First-principles data

Calculations on ordered Hf0.2Ti0.8C (#87) with r2SCAN+SOC yield a density of states within about 0.4 eV of the Fermi energy of 0.137 states/eV per atom. With HSE06, we obtain for lutetium replacing gold (Lu(Au)) in A15 AuV3 (1/8 substitution) a density of states within about 0.4 eV of the Fermi energy of 0.755 states/eV per atom. With LDA, we obtain for Ga3Sr2 (#15) a density of states within about 0.4 eV of the Fermi energy of 0.587 states/eV per atom. With HSEsol+SOC, we obtain for neutral scandium on the zinc site (Sc(Zn)) in Zn4PdSc (#216) (supercell size: 24 atoms) a density of states within about 0.4 eV of the Fermi energy of 0.458 states/eV per atom. With PBEsol, we obtain for a neutral copper vacancy defect (Vac(Cu)) in CuY2Mg3 (#166) (supercell size: 24 atoms) a density of states within about 0.4 eV of the Fermi energy of 0.969 states/eV per atom. Calculations on germanium replacing aluminum (Ge(Al)) in Al4Ag (#12) (1/24 substitution) with PBEsol yield a density of states within about 0.4 eV of the Fermi energy of 0.367 states/eV per atom. Calculations on Sn substituting for W (11-fold site) in WAl4 (Cm) (1 in 6) with PBEsol yield a density of states within about 0.4 eV of the Fermi energy of 0.289 states/eV per atom. Calculations on GaRu2Y5 (#69) with LDA yield a density of states within about 0.4 eV of the Fermi energy of 0.806 states/eV per atom. Calculations on HfNbV2O8 (Cm) with r2SCAN yield a density of states within about 0.4 eV of the Fermi energy of 0.088 states/eV per atom, a spin polarization near the Fermi level of 99.54 % and a largest local magnetic moment (spin contribution) of 1.300 Bohr magnetons. With PBEsol, we obtain for Ni3Ru2Si5 (#65) a density of states within about 0.4 eV of the Fermi energy of 0.361 states/eV per atom and a highest zone-center phonon frequency of the computed cell of 380.9 cm⁻¹. Calculations on Sn3ZrSe8 (#2) with rVV10 yield a density of states within about 0.4 eV of the Fermi energy of 0.343 states/eV per atom. Calculations on lead replacing bismuth (Pb(Bi)) in BiZnPd6 (#123) (1/4 substitution) with HSE06 yield a density of states within about 0.4 eV of the Fermi energy of 0.500 states/eV per atom.